Calculated properties

LuEuWC₂ [Pnma] / PBE+U / E_f: -0.03 eV atom⁻¹